pristine RuAl (110) facet, surface Ru atom (bonded to 6 Al and 4 Ru, and to C and S of the adsorbate; level with the adsorbate-free surface's top heavy atom) beside intact adsorbed COS, at a coverage of 1.00/nm² | r2SCAN on r2SCAN+rVV10 geometries (remark: at best metastable, as a reacted form is lower) | initial-state Bader charge of Ru (no core hole): -1.21 e | Bader atomic charge q(Ru) in the core-hole final state, hole charge counted: -1.17 e
(0001) surface of ruthenium with every fcc hollow occupied by one hydrogen atom, surface Ru atom (bonded to H and 12 Ru; 2.1 Å below the adsorbate-free surface's top heavy atom; one of 3 alike) beside reacted SiI4 (split into I3Si (on Ru) and I (on Ru)), at a coverage of 0.99/nm² | r2SCAN on r2SCAN+rVV10 geometries (remark: other products may be lower) | initial-state Bader charge of Ru (no core hole): 0.05 e | Bader atomic charge q(Ru) in the core-hole final state, hole charge counted: -0.25 e